[transition-state theory on r2SCAN-D4//PBE0-D3(BJ)] the gas-phase reaction TeH(nPr) → Te + C3H8 (remark: not checked against measurements; the products need a change of spin): log10 of the high-pressure-limit rate constant in s⁻¹ at 200 °C = -4.0, log10 of the high-pressure-limit rate constant in s⁻¹ at 300 °C = -1.0, log10 of the high-pressure-limit rate constant in s⁻¹ at 400 °C = 1.1